Simulation summary

Rh self-diffusion along the coincidence interface of Rh(111) with Si-terminated 3C-SiC(111), 4:3 coincidence cell, rotation angle 30°, SiC strained by 0.7% and 0.7% by RPBE (remark: the same calculation in r2SCAN missed its lab check; an idealized interface; may depend on the cell's width) => formation energy of the Rh vacancy 1.35 eV
beta-Si$_{3}$N$_{4}$, C-for-Si substitution next to an O-for-N substitution, C1-symmetric defect with net charge -1 by HSE06 at r2SCAN's lattice => mean distance from C to 3 N neighbours (for the defect's C) 1.512 Å, mean distance from O to 2 Si neighbours (for the defect's O) 1.634 Å
aqueous cleavage of the B-O bond of B(OH)2-OSi(OH)3 (a cluster model of borosilicate glass) by water (helped by NH4⁺), 3 extra explicit H2O, [etchant] = 1 M, associative pathway by B3LYP-D4/C-PCM (remark: this method missed its lab check) => Gibbs energy rise at 25 °C (between the two points that set ωB97M-V's barrier) 56.1 kJ/mol
an intermediate of the gas-phase ligand exchange NiCp2 + AlH3 → NiHCp + AlH2Cp, triplet, with both the old and the new bonds by ωB97X-D3(BJ) => entropy at 298 K and 1 bar relative to the separated reactants -130.6 J/(mol K), Ni-Al distance (additional bond between the two reactants) 2.74 Å, Ni-Al Mayer bond order (additional bond between the two reactants) 0.24, total Hirshfeld charge on the first reactant's atoms 0.17 e, net spin population on the first reactant's atoms 1.92
hydroxylated m-HfO$_{2}$($\bar{1}$11) surface (OH coverage: 2.3 nm⁻² terminal, 2.3 nm⁻² bridging), band of the O-H stretch of weakly hydrogen-bonded OH bonded to two Hf (one mode per cell) at the reacting site after the step OH* + aniline → NHPh* + H2O, in-plane cell area of 1.3 nm² by r2SCAN+rVV10 (remark: not checked against measurements; the product may have lower forms) => infrared intensity (per cell, field normal to the surface) 28 km/mol
tmm ligand loss from Ru(tmm)(CO)$_{3}$* to give Ru(CO)$_{3}$* and tmm* on Ru(10$\bar{1}$5), tmm: trimethylenemethane by harmonic transition-state theory on optB88-vdW//rev-vdW-DF2 (remark: the same calculation in rev-vdW-DF2 missed its lab check on barriers; an earlier saddle may be higher; it probably has a faster way to split; no saddle was found on the path) => log10 of the forward rate constant in s⁻¹ (200 °C) 11.3, log10 of the forward rate constant in s⁻¹ (300 °C) 11.8, log10 of the forward rate constant in s⁻¹ (400 °C) 12.2, log10 of the backward rate constant in s⁻¹ (300 °C, per site at unit coverages) 3.5, log10 of the reaction probability per collision from the gas (300 °C) 0.0
CHCHCC(C)O adsorbed on Ir(211) by rev-vdW-DF2 => shortest bond from adsorbate C to surface Ir 1.99 Å, longest C-C bond length within the adsorbate 1.52 Å, C-O bond length within the adsorbate 1.22 Å, C-H bond length within the adsorbate 1.10 Å
amorphous SiO$_{2}$ with 4.1 OH/nm², reaction OH* + Hhfac → hfac* + H2O (Hhfac = hexafluoroacetylacetone (enol)), A = 1.45 nm² per cell by HSE06-D3(BJ)//r2SCAN+rVV10 (remark: not checked against measurements; one patch of a glass that a learned potential made; the slab has a lower form) => reaction energy (from the separated reactants to the adsorbed products) -0.30 eV, reaction energy (from the separated reactants to the separated products) 0.01 eV, desorption energy of the gaseous product 0.31 eV
isolated slab with 8 metal-atom layers built from bulk ferroelectric Pca21 Hf$_{0.5}$Zr$_{0.5}$O$_{2}$ in the (111) orientation, P ∥ c, alt. Hf/Zr planes, F⁻ ads. on (+) face, O swapped for F on (−) face, 1 each per 45 Å² by r2SCAN on r2SCAN+rVV10 geometries (remark: not checked against measurements) => surface energy (mean of both faces, relative to the crystal and free HF and H2O at 0 K) 0.83 J/m², energy relative to the bulk monoclinic (P21/c) phase and free HF and H2O at 0 K 201.7 meV per cation, energy of the crystal that it was cut from relative to the bulk monoclinic (P21/c) phase 54.6 meV per cation, energy change from the bare film (per pair of charges put on the faces, taking up HF and giving off H2O, negative if favorable) -3.791 eV, vacuum level at the polarization's positive face minus that at its negative face 0.71 eV
a-InGaZnO (In:Ga:Zn = 1:1:4), O atom (bonded to 1 Ga and 2 Zn; to 1 In, 1 Ga and 2 Zn without the defect; 3.12 Å from the defect) at an O vacancy holding one H (charge +1; as H on metal; the missing O was bonded to 4 Zn; nearest metals Zn at 2.1 Å, Zn at 2.3 Å, Zn at 2.4 Å, Zn at 2.6 Å and Zn at 3.3 Å) by LAK on r2SCAN geometries (remark: such values missed their lab check; a learned potential made the glass; includes a lasting rearrangement of the glass) => quadrupole coupling C_Q of ¹⁷O 3.85 MHz
bare (111)-oriented copper surface, C atom (bonded to 3 H and Si; one of 3 alike) of intact adsorbed SiHMe3, coverage = 1.14/nm2 by r2SCAN ΔSCF on r2SCAN+rVV10 geometries (remark: not checked against measurements; the hole is probably overscreened in this small cell) => core-level C 1s binding-energy shift (relative to C bonded to 3 H and Si in gaseous SiHMe3, after adding the adsorbate-free surface's work function) -0.47 eV, final-state (screening) part of the C 1s shift (relative to C bonded to 3 H and Si in gaseous SiHMe3, after adding the adsorbate-free surface's work function) -1.56 eV
gaseous Hf(NMe2)(OMe), name: (dimethylamido)(methoxo)hafnium by binary-encounter-Bethe (BEB) theory on Hartree-Fock orbitals with an ωB97M-V threshold (remark: not checked against measurements; Hartree-Fock's electronic state may differ from DFT's) => total electron-impact ionization cross section at 8 eV 0.994 Å², total electron-impact ionization cross section at 10 eV 2.11 Å², total electron-impact ionization cross section at 12 eV 3.19 Å², total electron-impact ionization cross section at 15 eV 4.95 Å², total electron-impact ionization cross section at 20 eV 8.25 Å², total electron-impact ionization cross section at 30 eV 13.0 Å²
gas-phase DEA channel SiF$_{4}$(NH$_{3}$) + e⁻ → SiF$_{3}$(NH$_{3}$)⁻ (as loosely bound fragments) + F by r2SCAN-D4//ωB97X-D3(BJ) (remark: not checked against measurements) => thermochemical threshold energy at 0 K 4.74 eV
aqueous complexation reaction [In(NH$_{3}$)$_{4}$(H$_{2}$O)$_{2}$]3+ + NH$_{3}$ = [In(NH$_{3}$)$_{5}$(H$_{2}$O)]3+ + H$_{2}$O by r2SCAN-D4/SMD//B3LYP-D4 with 12 explicit outer waters (remark: the same calculation in ωB97M-V/SMD missed its lab check; the method's mean absolute error on like measurements is 1.9 log units) => log10 of the binding constant at 25 °C 3.3
the aqueous cleavage of the Ge-Te bond of GeH2(OH)-TeGeH3 (a cluster model of GeTe) by HBr, 3 further explicit waters, etchant at 1 mol/L, its parts already together, direct path with no adduct by ωB97M-V/C-PCM//B3LYP-D4 (remark: this method missed its lab check; the change with temperature is unreliable; the vibrations don't confirm a saddle) => log10 of the Eyring rate per bond in s⁻¹ (80 °C, 1 mol/L of preassociated etchant) 0.9
P42/mnm SnO$_{2}$ with [S_O] = 1.1×10²¹ cm⁻³ (2.08% of O sites), periodic array of neutral dopants, at the undoped r2SCAN lattice, site symmetry m, no spin-orbit coupling by TASK on r2SCAN geometries (remark: not checked against measurements; another form is close in energy, and other methods may prefer it) => band velocity relative to the undoped band's (corrected for the array's band folding, conduction band, at the level that one electron per dopant would reach) 1, spectral weight kept by the unfolded band (conduction band, at the level that one electron per dopant would reach) 96 %, share of the band on S (conduction band, at the level that one electron per dopant would reach) 1.7 %, share of the band on the replaced atom before doping (conduction band, at the level that one electron per dopant would reach) 0.9 %